First-principles data

Crystal, Symmetry, System, Method, Remark, Result
CsPtTlP2, Cmcm, -, DFT-HSE06, -, computed least direct gap 1.14 eV
ScZrN2, R-3m, -, "r²SCAN, for the best-conducting or the mean polarisation", -, energy of the lowest plasmon for the best-conducting or the mean polarisation 2.38 eV
NaTlB2S6, P1, -, DD-r²SCANH with spin-orbit coupling, -, excess of the least direct gap over the band gap by DD-r2SCANH 0.29 eV
ordered CuGa0.5Al0.5SeS, C2, -, DFT-r2SCAN, -, magnetic moment 0.0 μB per atom
BaInPbH, R3m, -, r²SCAN+rVV10, -, volume 28 Å³ per atom
BeV2O6, C222, -, DFT-PBE, without LO-TO splitting, highest zone-center phonon 1010 cm⁻¹
BiSb2Te, P-3m1, -, DFT-r2SCAN, -, volume 33 Å³ per atom
BaTeO3 (barium tellurite), R3m, -, "r²SCAN+rVV10, averaged at 300 K", -, mean hole mass 1.20 mₑ
NaCu2S2, R3m, "wavelength: 633, thickness: 10", DFT-r2SCAN, -, contrast of the reflectance between polarisations at 633 nm 12 points
YGa3, Pm-3m, -, "r²SCAN, for the best-conducting or the mean polarisation", -, energy of the lowest plasmon for the best-conducting or the mean polarisation 14.22 eV
MnSn2F6, P1, -, DFT-r2SCAN, -, formation energy -2.6 eV per atom
TeCl2F2, P-42_1m, -, r²SCAN+D4, -, formation energy -1.5 eV per atom
KBaTiTaO6, R3m, -, DFT-r2SCAN, -, bulk modulus 130 GPa
Hf5N4Se4, P2/m, -, r²SCAN+rVV10, -, cohesive energy 6.69 eV/atom
AcAgO2, R-3m, -, r²SCAN+rVV10, -, magnetic moment 0.0 μB per atom
Cd2Cl3, C2/m, -, r²SCAN+rVV10, without LO-TO splitting, highest zone-center phonon 235 cm⁻¹